Simulation summary

* 4H-SiC, niobium at the silicon position (NbSi), 4H, defect at Si(k), charge state 0 with S = 1/2, symmetry close to C1: HSE06 (remark: not fully relaxed) net spin on all the C atoms 0.14 electrons, net spin on all the Nb atoms 0.70 electrons, net spin on all the Si atoms 0.16 electrons
* C (Fd-3m), platinum at a substitutional site (PtC), charge state +1, total spin 1/2, approximate point group C3v: r2SCAN on HSE06 geometries net spin on all the C atoms 0.78 electrons, net spin on all the Pt atoms 0.23 electrons